DFT results

When electron-impact ion-pair formation from gas-phase MoH<sub>6</sub> giving rearranged MoH<sub>5</sub>⁺ and H⁻ is calculated with B2GP-PLYP-D3(BJ)//ωB97X-D3(BJ) (remark: not checked against measurements), the thermochemical onset at 0 K is 9.46 eV.
We ran transition-state theory on r2SCAN+rVV10 on the reaction Mo(cht)(CO)3 → Mo(cht)(CO)2* + CO (Mo(cht)(CO)3 = tricarbonyl(cycloheptatriene)molybdenum) at a full inhibitor layer of acetylacetone (enol) (bound by Hacac + NH2* → C5H7O2* + NH3; 3.4 per nm²) on a-Si<sub>3</sub>N<sub>4</sub> surface bearing 4.3 NH<sub>2</sub> groups and 4.3 NH groups per nm² (1.16 nm² periodic slab, gas held at 10 Pa) (remark: not checked against measurements; from a constrained structure, not a true saddle; its edge-sharing tetrahedra may be unusually reactive; one patch of a glass that a learned potential made; the final products' energy is unknown; the slab has a lower form; with estimated vibrations) and found that its log10 of the net rate per site in s⁻¹ at 150 °C, ignoring competing reactions is -69.5, its log10 of the net rate per site in s⁻¹ at 250 °C, ignoring competing reactions is -56.5 and its log10 of the net rate per site in s⁻¹ at 350 °C, ignoring competing reactions is -47.7.
When a Hf vacancy defect in monoclinic hafnium(IV) oxide (charge +1, spin 1/2, about C1 symmetry, nucleus: Hf with 7 O at 2.03 to 2.19 Å, 2.18 Å from the atom with the most spin) is calculated with DD-PBE0 on HSE06 geometries (remark: a lower, rearranged state exists; the state is in doubt), the net spin within the atom's Voronoi cell is -0.013 electrons.
When decomposition of adsorbed CH<sub>3</sub>C(CH)CH to adsorbed CH<sub>3</sub>CCH and adsorbed CH on the Mo(321) surface is calculated with rev-vdW-DF2, the transition-state C–C bond length for the bond being broken is 1.94 Å, the imaginary frequency of the transition state (magnitude, rigid slab) is 343 cm-1, the Q<sub>ads</sub>^TS (Bader, net) is -1.73 e and the zero-point energy correction to the forward activation energy is -0.11 eV.
We ran r2SCAN ΔSCF on r2SCAN+rVV10 geometries on a Si atom (in SiH; bonded to H, and to 3 Ru of the surface) of the adsorbed product of the step SiH3* → SiH2* + H* (earlier: SiH4 dissociates at its bond to H) on adsorbate-free Ru (0001) facet (adsorbed at an areal density of 0.99/nm²) (remark: its lab check passed, but had no case like this; the product may have lower forms) and found that its Si 2p3/2 BE (vs. E<sub>F</sub>, one-point calibration to experiment) is 98.82 eV.
We ran ωB97M-V//ωB97X-D3(BJ) on the reaction ReO<sub>3</sub>F(g) → ReO<sub>3</sub>(g) + F(g) (remark: not checked against measurements) and found that its bond dissociation energy at 0 K is 5.35 eV.
We ran r2SCAN on an O atom (neighbours Ga at 1.93 Å (which has 4 O), Ga at 2.02 Å (4 O), Zn at 2.07 Å (5 O), In at 2.30 Å (5 O); 2.9 Å from the defect) at an O vacancy (charge +2; the missing O was bonded to 2 Ga and 1 Zn; nearest metals Zn at 2.2 Å, Ga at 2.3 Å, Ga at 2.6 Å, Zn at 3.3 Å and Zn at 3.5 Å) in a-In–Ga–Zn–O with cation ratio In:Ga:Zn = 1:2:1 (remark: such values missed their lab check; a learned potential made the glass) and found that its C_Q(¹⁷O) is 3.37 MHz and its EFG tensor asymmetry is 0.45.
We ran rev-vdW-DF2 on SiCl<sub>3</sub>CH<sub>3</sub>* → SiCl<sub>2</sub>CH<sub>3</sub>* + Cl* on Ni(111) (remark: not checked against measurements) and found that its energy change of the surface reaction, each species adsorbed on its own is -1.43 eV.
When a substitutional H dopant in germanium (q = -3, H displaced from the lattice site on relaxation, similar to a vacancy–interstitial complex, without phonon–carrier scattering) is calculated with HSE06 (partly with r2SCAN force constants) + T-matrix and Boltzmann transport (remark: the same calculation in r2SCAN missed its lab check on dopants that give free carriers; rough, as its electronic state depends on the k-points; rough, as an atom is too loosely held to be harmonic), the lattice thermal conductivity at 300 K for a defect concentration of 1 × 10¹⁷ cm⁻³ is 66.3 W/mK, the 300 K lattice thermal conductivity at a defect density of 1E18 cm-3 is 64.5 W/mK, the κ<sub>ph</sub> (T = 300 K, n<sub>def</sub> = 1 × 10¹⁹ cm⁻³) is 52.9 W/mK and the κ<sub>L</sub> at 300 K with 1 × 10²⁰ defects/cm³ is 25.9 W/mK.
When a vacancy of La in hexagonal La2O3 in P-3m1 (net spin 1 μB at charge 0 and 0 μB at charge -1, in a metastable form at charge 0) is calculated with HISS (remark: the same atoms are lower as another defect; the host also self-traps holes; such values missed their lab check), the vertical emission energy for recombination of a valence band hole with the defect in charge state -1 is 0.08 eV and the Franck-Condon photoionization energy for hole release from charge 0 is 2.55 eV.
When H2O adsorbed on a full inhibitor layer of acetylacetone (enol) (bound by Hacac → C5H7O2* + ½ H2; 2.7 per nm²) on bare (110) face of tungsten (1.48 nm² surface unit cell) is calculated with r2SCAN+rVV10, the difference in cell dipole moment, after minus before adsorption (positive if its positive end points outward) is 0.05 e Å, the adsorption-induced work function change is -0.05 eV, the zero-point energy correction to the adsorption energy is 0.11 eV and the harmonic ΔS of adsorption at 250 °C and 1 bar is -159 J/(mol K).
When *SiH<sub>2</sub>OCH(CH<sub>2</sub>N(CH<sub>3</sub>)<sub>2</sub>)(CH<sub>3</sub>) → *SiHOCH(CH<sub>2</sub>N(CH<sub>3</sub>)<sub>2</sub>)(CH<sub>3</sub>) + *H over Cu(111) is calculated with r2SCAN+rVV10//rev-vdW-DF2 (remark: the same calculation in rev-vdW-DF2 missed its lab check), the energy barrier for the surface reaction from the adsorbed initial state is 0.18 eV.
When the reaction P-O + H2O → P-OH + H-O of one molecule with one P-O bond in Si<sub>32</sub>P<sub>4</sub>O<sub>74</sub> model of phosphosilicate glass with one phosphorus atom per eight silicon atoms (one typical scissile bond of 1.54 Å, first coordination shell of the attacked P: 4 O, of the leaving O: 1 P and 1 Si subtending 157°) is calculated with r2SCAN+rVV10 (remark: this method missed its lab check on reaction energies; the glass is a bond-switching model), the reaction free energy (25 °C, 1 bar of each gas) is 1.08 eV, the reaction free energy (400 °C, 1 bar of each gas) is 1.73 eV and the reaction free energy (900 °C, 1 bar of each gas) is 2.55 eV.
We ran r2SCAN on O_i in a melt-quenched a-InGaZnO<sub>4</sub> model, dT/dt = -270 K/ps during the quench (charge -1, with O bonded to Ga at 1.84 Å, In at 2.19 Å) (remark: a learned potential made the glass; a lower form of another sort isn't counted) and found that its QTAIM charge of that O atom is -0.89 e.
We ran r2SCAN+rVV10 on wurtzite AlN with La on 33.3% of the cation sites ((0001) film at 0% biaxial strain, one quasi-random Al32La16N48 cell) and found that its theoretical density is 4.874 g/cm³, its effective polar phonon frequency perpendicular to c is 404 cm-1 and its ω<sub>eff</sub>,∥ of the polar phonons (∥ c) is 383 cm-1.
When CH<sub>2</sub>C(O)CHC(CH<sub>2</sub>)O/Rh(111) is calculated with rev-vdW-DF2, the nearest-neighbour C_ads–Rh_surf distance is 2.12 Å, the nearest-neighbour O_ads–Rh_surf distance is 2.06 Å, the longest C-C bond length in the adsorbate is 1.47 Å and the max. C-O bond length (adsorbate) is 1.32 Å.